First-principles data

Crystal, Space group, System, Method, Remark, Result
orthorhombic Cs3RbIr2Cl2Br10, "Pmm2, No. 25", at 2 GPa, BEEF-vdW, -, "near-Fermi-level density of states (DOS, window half-width ≈ 0.4 eV) 0.633 states/eV per atom; spin polarization near the Fermi level -34.39 %; largest on-site spin moment 0.567 μ_B"
MnNi15, Pm-3m, on the lattice of MnFe15, vdW-DF2, -, "near-Fermi-level density of states (DOS, window half-width ≈ 0.4 eV) 2.054 states/eV per atom; spin polarization near the Fermi level -43.05 %; largest on-site spin moment 3.330 μ_B"
tetragonal BaFeO2H, "P4/mmm, No. 123", spins parallel, LDA, -, "near-Fermi-level density of states (DOS, window half-width ≈ 0.4 eV) 0.427 states/eV per atom; spin polarization near the Fermi level -48.77 %; largest on-site spin moment 2.233 μ_B"
orthorhombic Ba3Mg6Pt3Ag2Au, "Fmm2, No. 42", +1.5% biaxial strain in the (010) plane, PBEsol, "doubtful: the average over energy may be far from the value at the Fermi level itself, and can even change the other way", "near-Fermi-level density of states (DOS, window half-width ≈ 0.4 eV) 0.434 states/eV per atom"
tetragonal BaTa4C6, "P4/mmm, No. 123", on the lattice of BaTa4O6, vdW-DF3-opt2, -, "near-Fermi-level density of states (DOS, window half-width ≈ 0.4 eV) 0.543 states/eV per atom"
orthorhombic W2VSnS8, "Imm2, No. 44", -2.25% biaxial strain in the (010) plane, r²SCAN+rVV10, -, "near-Fermi-level density of states (DOS, window half-width ≈ 0.4 eV) 0.205 states/eV per atom; spin polarization near the Fermi level 32.14 %; largest on-site spin moment 1.256 μ_B"
triclinic CuWO4, "P-1, No. 2", -1.2% biaxial strain in the (001) plane, PBEsol, -, "near-Fermi-level density of states (DOS, window half-width ≈ 0.4 eV) 0.388 states/eV per atom; elastic strain energy 2.528 meV atom⁻¹; ⟨σ∥⟩ (tension positive) -2.837 GPa"
rhombohedral Sc4Co2PdZn, "R-3m, No. 166", spins alternating (0001) planes, r²SCAN, -, "near-Fermi-level density of states (DOS, window half-width ≈ 0.4 eV) 0.635 states/eV per atom; largest on-site spin moment 1.250 μ_B"
LaMnNP, P4/nmm, no spin, LDA, -, "near-Fermi-level density of states (DOS, window half-width ≈ 0.4 eV) 0.633 states/eV per atom"
orthorhombic Au3InSb2, "Cmcm, No. 63", "+2% uniaxial strain along [100], other dimensions held", PBEsol, -, "near-Fermi-level density of states (DOS, window half-width ≈ 0.4 eV) 0.372 states/eV per atom; elastic strain energy 3.026 meV atom⁻¹; uniaxial tensile stress (negative in compression) 2.150 GPa"
orthorhombic Ru4NiCu3Al8, "Amm2, No. 38", "+1% biaxial strain in the (010) plane, other dimensions held", BEEF-vdW, -, "near-Fermi-level density of states (DOS, window half-width ≈ 0.4 eV) 0.349 states/eV per atom"
cubic Ag12In3Bi, "Im-3m, No. 229", -, LDA, -, "near-Fermi-level density of states (DOS, window half-width ≈ 0.4 eV) 0.312 states/eV per atom"
monoclinic WCr10, "C2/m, No. 12", "+1% biaxial strain in the (010) plane, other dimensions held", PBEsol, -, "near-Fermi-level density of states (DOS, window half-width ≈ 0.4 eV) 0.781 states/eV per atom; elastic strain energy 4.895 meV atom⁻¹; ⟨σ∥⟩ (tension positive) 6.559 GPa"
cubic Pd3Ga7, "Im-3m, No. 229", -, PBEsol, doubtful, "near-Fermi-level density of states (DOS, window half-width ≈ 0.4 eV) 0.274 states/eV per atom"
tetragonal Sc2IrCo, "P4/mmm, No. 123", P4/mmm order with 67% unlike pairs, PBEsol, -, "near-Fermi-level density of states (DOS, window half-width ≈ 0.4 eV) 0.420 states/eV per atom; spin polarization near the Fermi level 13.81 %; largest on-site spin moment 0.417 μ_B"
PdSn3P4, Amm2, -, r²SCAN, -, "near-Fermi-level density of states (DOS, window half-width ≈ 0.4 eV) 0.266 states/eV per atom; ΔE vs. I-42m order 49.68 meV atom⁻¹"